Calculated properties

The band of the O-H stretch of weakly hydrogen-bonded OH bonded to Si (one mode per cell) at the reacting site before the step Zn-O-H* + Hf(NMe2)4 → Zn-O-Hf(NMe2)3* + HNMe2 (earlier: ZnMe2 binds at O-H and loses Me as CH4, then H2O replaces the grafted group's Me with OH, releasing CH4) on (101)-oriented alpha-cristobalite SiO2 with 4.9 Q3 Si-OH surface sites per nm² (1.6 nm² surface cell) was studied in r2SCAN+rVV10 (remark: not checked against measurements), where its infrared intensity (per cell, field normal to the surface) equals 18 km/mol.